{"formula": "adsorbate-free Mo (110) facet", "case": "surface Mo atom (bonded to H and 10 Mo, and to N of the adsorbate; 0.1 Å above the adsorbate-free surface's top heavy atom) beside the adsorbed product of the step N2H4 → NHNH2* + H* (N2H4 dissociates at a bond to H), coverage 0.89 × 10¹⁴ cm⁻²", "xc": "PBEsol ΔSCF on r2SCAN+rVV10 geometries", "remark": "the product may have lower forms", "Mo 3d5/2 core-level binding energy relative to EF (calibrated against one experimental peak) [eV]": 227.85, "Mo 3d5/2 BE shift from the substrate signal [eV]": -0.04}